First-principles data

Ca3In2Ga2 (C2/m) | r²SCAN | electrons per atom (filled shells, Ga 4p): 2.7 | band centre from the Fermi level (filled shells, Ga 4p): -2.37 eV
YPt2GeSi (P4/nmm) | r²SCAN | plasma frequency: 4.71 eV | rms Fermi velocity: 5.31 ×10⁵ m/s | resistivity times mean free path: 12.8 ×10⁻¹⁶ Ω m² | lowest plasma frequency: 2.94 eV | highest plasma frequency: 5.38 eV | resistivity times mean free path along best axis: 10.0 ×10⁻¹⁶ Ω m²